DFT results

HfScB4 in #191
functional: r²SCAN
calculated energy band gap: 0.00 eV

trimagnesium diantimonide in #10, (101) surface plane
functional: r²SCAN
surface formation energy: 0.45 J m-2